formula & symmetry & method & result \\
\hline
CoNi3 & I4/mmm & MEAM (force field) & shear modulus (Hill average) 93.21 GPa; Young's modulus (Hill average) 241.2 GPa; elastic constant C11 272.4 GPa; elastic constant C12 156.9 GPa; elastic constant C13 155.9 GPa; elastic constant C33 272.7 GPa \\
Al3AsIn3P3Sb2 & Pmm2 & DFT-r2SCAN & shear modulus (Hill average) 34.51 GPa; Young's modulus (Hill average) 87.66 GPa; highest zone-centre vibration of the computed cell 404.3 cm⁻¹; energy of mixing from InAlPAs and InAlPSb in the Pmm2 structure 11.89 meV/atom; Poisson's ratio (Hill average) 0.270; Vickers hardness (empirical estimate) 5.212 GPa \\